First-principles data

formula; system; theory; remark; Gibbs free energy barrier at 25 °C (largest rise from the reactants or any preceding minimum) [kJ/mol]
aqueous Si-O scission with H2F3⁻ as the etching species (Si(OSiH3)2F-OSiH3 cluster for SiO2); 3 additional explicit waters, etchant concentration 1 mol/L, associative mechanism, alternative to the lowest-energy path located; ωB97M-V/SMD//B3LYP-D4; this method missed its lab check; 48.3